Calculations on Cu3TeS in P21/m, no. 11 with r2SCAN+rVV10 yield a K0 of 54 GPa. Calculations on FeCoAs4 in P2/m, no. 10 with r2SCAN meta-GGA yield a K0 of 135 GPa. Calculations on CeNi2Si2 in I4/mmm with r2SCAN meta-GGA yield a K0 of 138 GPa. With r2SCAN meta-GGA, we obtain for RbLi6(BO3)2F in Pnma a K0 of 56 GPa. Calculations on Mg6Ga5Sn in Cmmm, no. 65 with r2SCAN meta-GGA yield a K0 of 53 GPa. With r2SCAN meta-GGA, we obtain for SrScAg2 in P4/mmm a K0 of 51 GPa. With r2SCAN meta-GGA, we obtain for Rb4Ge3B6O17 in Cc, no. 9 a K0 of 43 GPa. With r2SCAN meta-GGA, we obtain for Ba2PtAu in P21/m, no. 11 a K0 of 40 GPa. With r2SCAN meta-GGA, we obtain for AgMgO2 in Cmmm, no. 65 a K0 of 137 GPa. With r2SCAN meta-GGA, we obtain for Pt2Te in P63/mmc, no. 194 a K0 of 163 GPa. With r2SCAN meta-GGA, we obtain for VMo2 in I4/mmm, no. 139 a K0 of 249 GPa. With r2SCAN meta-GGA, we obtain for Na2Y2B2TeO10 in P21/c a K0 of 107 GPa. Calculations on SrTb2Se4 in Pnma with r2SCAN+rVV10 yield a K0 of 55 GPa. With r2SCAN meta-GGA, we obtain for Sr2HoCu2GaO7 in Ima2, no. 46 a K0 of 124 GPa. With r2SCAN meta-GGA, we obtain for Mg3Au2Ga4 in C2/m, no. 12 a K0 of 72 GPa. With r2SCAN+U, we obtain for AgZnNiF6 in C2/c, no. 15 a K0 of 78 GPa. Calculations on SrGaAlS4 in P4/nbm, no. 125 with r2SCAN meta-GGA yield a K0 of 39 GPa. With r2SCAN+rVV10, we obtain for BaScTe2 in R-3m, no. 166 a K0 of 48 GPa. With r2SCAN meta-GGA, we obtain for Ba2Ca3Si7 in P-62m, no. 189 a K0 of 55 GPa. With r2SCAN meta-GGA, we obtain for Y2CoPdC in P4/mmm, no. 123 a K0 of 116 GPa. Calculations on Zn2NiSbO6 in P21/m, no. 11 with r2SCAN+U yield a K0 of 177 GPa. With r2SCAN meta-GGA, we obtain for ScRh2Sb in I4/mmm, no. 139 a K0 of 171 GPa. Calculations on Y2ZrRh2 in Immm, no. 71 with r2SCAN meta-GGA yield a K0 of 101 GPa. With r2SCAN meta-GGA, we obtain for MgIr3B2 in P6/mmm, no. 191 a K0 of 256 GPa. With r2SCAN+U, we obtain for Sr3CaMn2O8 in P4mm a K0 of 142 GPa. Calculations on Ni5Rh2Ir in I4/mmm, no. 139 with r2SCAN meta-GGA yield a K0 of 231 GPa. Calculations on V2CoIrGe2 in Pm, no. 6 with r2SCAN meta-GGA yield a K0 of 197 GPa. Calculations on LaCuAl6 in P4/mmm, no. 123 with r2SCAN meta-GGA yield a K0 of 82 GPa. With r2SCAN meta-GGA, we obtain for RhPtCuGa in F-43m, no. 216 a K0 of 217 GPa. Calculations on C16H11CdIN2O in P-1, no. 2 with r2SCAN+rVV10 yield a K0 of 10 GPa. Calculations on Nb3Si2 in P4/mbm with r2SCAN meta-GGA yield a K0 of 203 GPa. Calculations on Ba2YGaTe5 in Cmc21, no. 36 with r2SCAN+rVV10 yield a K0 of 33 GPa.